[DFT (PBEsol)] rhombohedral As1 B4 P2 Sb1 (R3m) (remark: without LO-TO splitting): highest optical phonon frequency at Γ = 793 cm-1